| crystal | symmetry | functional | bulk modulus B [GPa] |
|---|---|---|---|
| orthorhombic La1 Mo1 N3 | Pna2₁ | r2SCAN meta-GGA | 100 |
| Rb2KZrTeBrF4 | I4mm | r2SCAN meta-GGA | 19 |
| Mn6SiO8 | I-4 | r²SCAN+U | 36 |
| SbO(AsO4) | C2/c | r2SCAN meta-GGA | 85 |